DFT results

HSE06 ΔSCF on r²SCAN+rVV10 geometries predicts that a surface Hf atom (bonded to 3 O and 4 F, and to F of the adsorbate; 2.2 Å below the adsorbate-free surface's top heavy atom) beside intact adsorbed SiF4 on surface-fluorinated (-111)-oriented monoclinic HfO2 (fluorine areal density 18.3 nm⁻²) (coverage = 0.76/nm2) (remark: its lab check passed, but had no case like this; the surface is metastable, as it has a lower form; its calibration, in a metal, may not carry over; less sure for a transition metal in a compound) has an EB(Hf 4f7/2) (adsorbate-free surface E_vac = 0, calibrated to one experimental line) of 25.05 eV.